Calculated properties

Ca4Pd3PtIn2 (space group P1) was studied in PET-OMAD-S (machine-learned potential), where its shear modulus (Hill average) equals 25.74 GPa, its Young's modulus (Hill average) equals 68.32 GPa, its highest zone-centre vibration of the computed cell equals 207.4 cm⁻¹, its energy of mixing from Ca2Pt2In and Ca2Pd2In in the C2/c structure equals -1.460 meV/atom, its Poisson's ratio (Hill average) equals 0.327 and its longitudinal speed of sound in a polycrystal equals 3.853 km/s.